DFT results

Q: What does r²SCAN give for CuAu-ordered CuAlS2?
A: The heat of formation is -1.0 eV atom⁻¹.